First-principles data

Hf$_3$InN$_2$ [P6$_3$/mmc, No. 194], (10$\bar{1}$0)-oriented surface / the study of adsorption in HSE06+D4 (starting from r²SCAN's structures) / ΔE_H* (HSE06+D4): -0.84 eV
NbZr$_2$C$_3$ [Pnma, No. 62], (010)-oriented surface / the study of adsorption in HSE06+D4 (starting from r²SCAN's structures) / ΔE_H* (HSE06+D4): -0.42 eV / ΔE_N* (HSE06+D4): -0.23 eV / ΔE_H* − ΔE_N* at the HSE06-D4 level: -0.20 eV
GaHg$_2$AgTe$_4$ [I$\bar{4}$2m, No. 121], (001)-oriented surface / the study of adsorption in HSE06+D4 (starting from r²SCAN+rVV10's structures) (remark: at this coverage) / ΔE_H* (HSE06+D4): 1.27 eV
1T-ZrS2 [P-3m1], (0001) surface, slab: large / the study of adsorption in HSE06+D4 (starting from r²SCAN+rVV10's structures) (remark: at this coverage) / ΔE_H* (HSE06+D4): 0.93 eV
NbPt2 [Immm], (110) surface / the study of adsorption in HSE06+D4 (starting from r²SCAN's structures) / ΔE_H* (HSE06+D4): -0.65 eV / HSE06-D4 adsorption energy of CO: -1.82 eV / HSE06-D4 adsorption energy of H relative to that of CO: 1.17 eV
AgTlO$_2$ [R$\bar{3}$m, No. 166], (01$\bar{1}$2)-oriented surface / the study of adsorption in HSE06+D4 (starting from r²SCAN's structures) (remark: at this coverage) / ΔE_H* (HSE06+D4): -1.212 eV
CsCuZrS3 [Cmcm], (130) surface / the study of adsorption in HSE06+D4 (starting from r²SCAN+rVV10's structures) / ΔE_H* (HSE06+D4): 0.72 eV
LaYO$_4$ [Cm, No. 8], (010)-oriented surface / the study of adsorption in HSE06+D4 (starting from r²SCAN's structures) / ΔE_H* (HSE06+D4): -1.12 eV